DFT results

- Sn3SeTe2 (P-3m1), (11-20) surface, 4.4 Å film: r2SCAN E_surf 0.16 J/m2